Simulation summary

Q: What does RPBE//rev-vdW-DF2 give for SiCl3N(C(CH3)(NCH3))(CH3) adsorbed on Ru/Si-terminated CsCl-type RuSi(110) (remark: the same calculation in rev-vdW-DF2 missed its lab check; an adsorbed state has a lower form, perhaps behind a barrier; a lower, chelated state may have been missed)?
A: The E_ads (negative if bound) is 0.73 eV and the formation energy, gas references CH4, NH3, SiH4, HCl and H2 is 3.67 eV.

Task: estimate the rev-vdW-DF2//r2SCAN+rVV10 result for SiMe3(NMe2) adsorbed on β-Si3N4(0001) with 6.0 NH2 and 6.0 NH per nm² (molecular adsorption, coverage 0.67 nm⁻²) (remark: not checked against measurements).
Answer: adsorption energy E_ads (negative = exothermic) -0.50 eV

Q: What does r2SCAN+rVV10 give for HNMe2 adsorbed on chlorinated rutile TiO2(110), with 2.6 terminal Cl and 2.6 bridging Cl per nm² (molecular adsorption, coverage 0.87 nm⁻²) (remark: not checked against measurements; depends on the slab's thickness)?
A: The adsorption energy E_ads (negative = exothermic) is -1.63 eV.

Q: What does rev-vdW-DF2 give for SiHCl3 on the (111) surface of nickel (remark: this method missed its lab check; some starts fell apart, so it may be short-lived)?
A: The E_ads (negative if bound) is -0.43 eV and the ΔE_f (vs. HCl(g), SiH4(g), H2(g)) is -2.85 eV.

Task: estimate the rev-vdW-DF2 result for AlMe2Cl adsorbed on the bare IrO2(110) surface (molecular adsorption, coverage 0.83 nm⁻²) (remark: the same calculation in r2SCAN+rVV10 missed its lab check; the thin slab distorts; counts from the monomer, though the vapour can be largely dimers; at best metastable, as a reacted form is lower in r2SCAN+rVV10).
Answer: adsorption energy E_ads (negative = exothermic) -3.09 eV

Task: estimate the RPBE-D3//r2SCAN+rVV10 result for HBr on OH/H-terminated Ge(100)-(2×1), one of each per dimer, with the OH groups all on one side of the dimer row (molecular adsorption, coverage 0.78 nm⁻²) (remark: not checked against measurements; at best metastable, as a reacted form is lower in r2SCAN+rVV10).
Answer: adsorption energy E_ads (negative = exothermic) -0.28 eV

Q: What does ωB97M-V//r2SCAN+rVV10 give for atomic H adsorbed on GaAs(100)-(2×2), ending in As dimers with one H each (at an adsorbate coverage of 0.78 per square nanometre) (remark: not checked against measurements; at best metastable, as a reacted form is lower in r2SCAN+rVV10; a bond of the surface opens)?
A: The adsorption energy E_ads (negative = exothermic) is -1.65 eV and the binding energy relative to ½ H2 (negative = more stable than ½ H2) is 0.70 eV.

Q: What does vdW-DF2 give for C2H6 adsorbed on the bare (111) facet of Cu (molecular adsorption, coverage 1.14 nm⁻²) (remark: the same calculation in r2SCAN+rVV10 missed its lab check)?
A: The adsorption energy E_ads (negative = exothermic) is -0.20 eV.